Computed values

When SnPb3Se2Te2 [C2/m] is calculated with PBEsol, the average distance from the Pb site to its 6 nearest neighbors is 3.129 Å.
We ran PBE on Pb2SiGeO8 [Pm] and found that its average distance from the Pb site to its 6 nearest neighbors is 2.171 Å.
We ran r2SCAN on Pb4SeTe3 [C2/m] and found that its average distance from the Pb site to its 6 nearest neighbors is 3.224 Å.
When monoclinic Pb₄SSeTe₂ [C2/m] is calculated with LDA, the average distance from the Pb site to its 6 nearest neighbors is 3.086 Å.
When monoclinic PbWSe₄ [P2/m] is calculated with rev-vdW-DF2, the average distance from the Pb site to its 6 nearest neighbors is 2.969 Å.
We ran PBE on monoclinic PbGe₂SiO₈ [P2] and found that its average distance from the Pb site to its 6 nearest neighbors is 2.169 Å.
When monoclinic Pb₂Bi₂Te₅ [Cm] is calculated with PBEsol, the average distance from the Pb site to its 6 nearest neighbors is 3.199 Å.